DFT results

formula, symmetry, case, functional, remark, result
"one Cr atom on free-standing monolayer 1H-MoS2 with a 21.8° tilt boundary of pentagons and heptagons, with Mo-Mo bonds", -, at the transition state for passing through, r2SCAN+rVV10, -, distance from the sheet's mid-plane 0.07 Å; Bader charge of Cr 0.91 e; shortest Cr-S distance 2.33 Å; shortest Cr-Mo distance 2.36 Å; deformation energy of the sheet 1.71 eV
alpha-ThSi2-type strontium disilicide, -, DFT-r2SCAN optimised crystal structure, LAK + Boltzmann transport with a constant relaxation time, the same calculation in r2SCAN missed its lab check on Hall coefficients for a constant mean free path; a component's sign depends on the scattering that is assumed, ordinary weak-field Hall coefficient at 295 K (negative if electron-like) (field along a) 4.28 ×10⁻¹⁰ m³/C; ordinary weak-field Hall coefficient at 295 K (negative if electron-like) (field along c) 0.325 ×10⁻¹⁰ m³/C; ordinary weak-field Hall coefficient at 295 K (negative if electron-like) (averaged over directions) 2.96 ×10⁻¹⁰ m³/C
"amorphous mixed oxide of indium, gallium and zinc in the atomic proportions 2:1:2", -, "O atom (bonded to 1 In, 2 Ga and 1 Zn; 3.73 Å from the defect) at interstitial H (charge +1; as a hydroxyl; nearest metals Ga at 2.3 Å, Zn at 2.4 Å, Ga at 2.5 Å, Ga at 2.9 Å and In at 3.3 Å)", HSE06 on r2SCAN geometries, such values missed their lab check; a learned potential made the glass; includes a lasting rearrangement of the glass, quadrupole coupling C_Q of ¹⁷O 3.49 MHz
4H-SiC, P63mc, "F on C's site next to a vacancy of Si, 4H polytype, charge 0, spin 1/2, on the hexagonal site of C and the quasi-cubic site of Si, about C1 symmetry, nucleus: Si with 4 C at 1.83 to 1.90 Å, 1.83 Å from the atom with the most spin, the highest in isotropic coupling's size of 3 such", PBEsol on HSE06 geometries, -, net spin on the atom (in its Voronoi cell) 0.011 electrons
indium gallium zinc oxide, R3m, "La on the Zn site, ordered host, 1×10²⁰ defects per cm³ in charge state +1, excluding free-carrier scattering", HSE06 (partly with r2SCAN force constants) + T-matrix and Boltzmann transport, "the same calculation in r2SCAN missed its lab check on dopants that give free carriers; the defect's scattering is probably a little low; the real, disordered material conducts heat much less well", mean phonon-defect scattering rate (0.5 THz) 0.20 ns⁻¹; mean phonon-defect scattering rate (1 THz) 4.6 ns⁻¹; mean phonon-defect scattering rate (1.5 THz) 120 ns⁻¹; mean phonon-defect scattering rate (2 THz) 190 ns⁻¹; mean phonon-defect scattering rate (3 THz) 74 ns⁻¹; mean phonon-defect scattering rate (4 THz) 66 ns⁻¹
bare Co(0001) slab, -, "Mo atom (in MoO2; bonded to 2 O, and to 3 Co of the surface) of the adsorbed product of the step MoO2Cl* → MoO2* + Cl* (earlier: MoO2Cl2 dissociates at its bond to Cl), adsorbed at an areal density of 1.19/nm²", r2SCAN ΔSCF on r2SCAN+rVV10 geometries, "its lab check passed, but had no case like this; its calibration, in a metal, may not carry over; the product may have lower forms; less sure for a transition metal in a compound", "core-level Mo 3d5/2 binding energy (from the Fermi level, calibrated to one measured line) 228.46 eV"
Ta(110) with 25% of its top-layer atoms replaced by Sb, -, -, r2SCAN+rVV10, the added element's arrangement is assumed, work function 4.25 eV
an O vacancy in amorphous In-Ga oxide (In:Ga = 1:1), -, 180-atom sample no. 8, DD-PBE0 + transition-state theory with r2SCAN prefactors, a learned potential made the glass; not checked against measurements, "log10 of the defect's diffusivity in cm²/s (charge +2, at 100 °C) -24.2; log10 of the defect's diffusivity in cm²/s (charge +2, at 200 °C) -19.2; log10 of the defect's diffusivity in cm²/s (charge +2, at 300 °C) -16.0; log10 of the defect's diffusivity in cm²/s (charge +2, at 400 °C) -13.8"